crystal; symmetry; case; functional; V/N [Å3/atom]
Au4Si; I-42m; -; WC; 17.9
ZrSe5; Cmcm; -; PET-OMAD-S+D3(BJ) (machine-learned potential); 23.5
GaTa3; P4/mmm; -; r2SCAN; 17.1
HfFe4Si3; P4/mmm; -1% biaxial strain in the (001) plane; PBEsol; 11.2
CaNaAs; F-43m; -; r2SCAN; 27.6
Re3FeTiSc; R3m; -; r2SCAN; 16.0
Ti2W2C3; Imm2; -; r2SCAN; 11.3
ZnCuPdLa; R3m; -2.4% biaxial strain in the (11-20) plane; optB88-vdW; 20.1
Y2SeH4; R-3m; -; PBEsol; 12.1
SrGeTe2; R-3m; -; r2SCAN; 32.4
Cu2MgAu; P4/mmm; -; LAK; 15.2
Nb3Se; Pm-3n; -; PBEsol; 16.6
ZnNi2La2; Immm; -; PBEsol; 19.5
Ca4H6BrCl; C2/m; -0.75% biaxial strain in the (010) plane; SevenNet-0 (machine-learned potential); 14.6
Re3S2SeTe3; Cm; at 6 GPa; vdW-DF2; 22.1
GaCuMgSr; R3m; -; r2SCAN; 24.4